DFT results

[PBEsol on HSE06 geometries] ferroelectric orthorhombic HfO2, Hf-site W, charge -1, spin 3/2, about C1 symmetry, nucleus: Hf with 7 O at 2.05 to 2.22 Å, 3.4 Å from the atom with the most spin (remark: the electron may be partly the host's own): net spin on the atom (in its Voronoi cell) = 0.011 electrons
[r²SCAN on HSE06 geometries] 4H-SiC (space group P63mc), Au on Si's site, 4H polytype, charge +1, spin 1, on the hexagonal site of Si, about Cs symmetry, nucleus: C with 3 Si at 1.86 Å and 1 Au at 2.12 Å, 3.47 Å from the atom with the most spin (remark: the ground state is unsure): net spin on the atom (in its Voronoi cell) = 0.372 electrons